| Compound | Space group | Case | Theory | Remark | Result |
|---|---|---|---|---|---|
| monoclinic HfO2 | P21/c | F on O's site next to interstitial H, on the O site with 3 Hf neighbours at a mean 2.08 Å, net spin 1 μB at charge -1 and 0 μB at charge -2, in a metastable form at charge -2 | HISS | one charge is never the lowest (negative U); such barriers missed their lab check, and real ones can be far lower | classical capture barrier from the configuration-coordinate curves (electron capture at charge -1) 0.19 eV |
| Si | - | Pt<sub>Si</sub>–Sn<sub>Si</sub>, μ<sub>tot</sub>(q = +1) = 1 μB, μ<sub>tot</sub>(q = 0) = 0 μB | HISS | the spin is unsure; from an extrapolated curve; such barriers missed their lab check, and real ones can be far lower | classical capture barrier from the configuration-coordinate curves (hole capture at charge 0) 0.23 eV |
| beta-N<sub>4</sub>Si<sub>3</sub> | - | As<sub>N</sub> center, at the N site with 3 Si neighbors (average distance 1.74 Å), spin moment 0 μB in the -2 charge state and 1 μB in the -3 charge state | HISS | it has rearranged away from the named sites; one charge is never the lowest (negative U); such barriers missed their lab check, and real ones can be far lower | classical capture barrier from the configuration-coordinate curves (electron capture at charge -2) 0.11 eV; Marcus capture barrier (electron capture at charge -2) 0.09 eV |
| GaInO<sub>4</sub>Zn | No. 10 | Si<sub>Ga</sub>–Vac<sub>O</sub>, cation-ordered structure, O site coordinated by 1 Ga + 3 In (mean distance 2.15 Å), total magnetic moment 0 μB for q = +3 and 1 μB for q = +2 | HSE06 | one charge is never the lowest (negative U); the pair isn't bound at some charges; from an extrapolated curve; such barriers missed their lab check, and real ones can be far lower | classical capture barrier from the configuration-coordinate curves (electron capture at charge +3) 0.05 eV; Marcus capture barrier (electron capture at charge +3) 0.07 eV; Marcus capture barrier (hole capture at charge +2) 1.20 eV |
| β-Ga<sub>2</sub>O<sub>3</sub> | - | C<sub>O</sub> center, at the O site with 3 Ga neighbors (average distance 1.87 Å), spin moment 0 μB in the 0 charge state and 1 μB in the -1 charge state | r²SCAN | one vibration describes it poorly; from an extrapolated curve; such barriers missed their lab check, and real ones can be far lower | classical capture barrier from the configuration-coordinate curves (electron capture at charge 0) 0.48 eV; Marcus capture barrier (electron capture at charge 0) 0.28 eV |
| α-quartz O<sub>2</sub>Si | No. 154 | O<sub>i</sub> center, μ<sub>tot</sub>(q = 0) = 0 μB, μ<sub>tot</sub>(q = -1) = 1 μB | r²SCAN | a lower electronic state was found; from an extrapolated curve; such barriers missed their lab check, and real ones can be far lower | classical capture barrier from the configuration-coordinate curves (electron capture at charge 0) 0.22 eV; Marcus capture barrier (electron capture at charge 0) 0.03 eV; Marcus capture barrier (hole capture at charge -1) 0.08 eV |
| AlN | - | Vac<sub>Al</sub> center, total spin moment of 1 μB in the -2 charge state and 0 μB in the -3 charge state, with a metastable structure in the -2 charge state | HSE06 | the carrier changes its orbital on the way; such barriers missed their lab check, and real ones can be far lower | classical capture barrier from the configuration-coordinate curves (electron capture at charge -2) 1.13 eV; Marcus capture barrier (electron capture at charge -2) 1.43 eV; Marcus capture barrier (hole capture at charge -3) 1.44 eV |
| GaN | - | W<sub>Ga</sub> center, μ<sub>tot</sub>(q = +3) = 0 μB, μ<sub>tot</sub>(q = +2) = 1 μB | r²SCAN | from an extrapolated curve; such barriers missed their lab check, and real ones can be far lower | classical capture barrier from the configuration-coordinate curves (electron capture at charge +3) 0.28 eV |